{"compound": "amorphous Al2O3 with 7.2 F atoms/nm²", "system": "O atom (bonded to H and C; donating an H bond to F) of intact adsorbed HCOOH, coverage 0.90 per nm²", "method": "r2SCAN ΔSCF on r2SCAN+rVV10 geometries", "remark": "its lab check passed, but had no case like this; one small patch, and a learned potential made the glass; the surface is metastable, as it has a lower form", "initial-state O 1s chemical shift referenced to the substrate signal [eV]": 2.51}
{"compound": "α-cristobalite SiO2 (101) with silanol number αOH = 4.9 nm⁻² (single silanols)", "system": "O atom (in Cl3MoO; bonded to Mo) of the adsorbed product of the step O-H* + MoOCl4 → O-MoOCl3* + HCl, coverage 0.61 per nm²", "method": "r2SCAN ΔSCF on r2SCAN+rVV10 geometries", "remark": "not checked against measurements; the product may have lower forms", "initial-state contribution to the oxygen 1s chemical shift from oxygen bonded to molybdenum in MoOCl4 vapour [eV]": 0.04}
{"compound": "amorphous HfO2 surface at a coverage of 6.7 OH per nm²", "system": "surface O atom (bonded to O and 3 Hf; 4.6 Å below the adsorbate-free surface's top heavy atom; one of 2 alike) beside reacted ClF3 (split into ClF (with no bond to the surface) and 2 × F (on Hf)), coverage 0.84 per nm²", "method": "r2SCAN ΔSCF on r2SCAN+rVV10 geometries", "remark": "its lab check passed, but had no case like this; one small patch, and a learned potential made the glass; other products may be lower", "initial-state O 1s chemical shift referenced to the substrate signal [eV]": 2.29}
{"compound": "chlorine-passivated Si(100)-2×1 surface with a single Cl on every dimer atom", "system": "O atom (in Cl2MoO2; bonded to Mo, and to Si of the surface) of reacted MoO2Cl2 (turned into Cl3MoO2 (with Cl from the slab, on Si)), coverage 0.85 per nm²", "method": "r2SCAN ΔSCF on r2SCAN+rVV10 geometries", "remark": "not checked against measurements; other products may be lower", "initial-state contribution to the oxygen 1s chemical shift from oxygen bonded to molybdenum in MoO2Cl2 vapour [eV]": 0.15}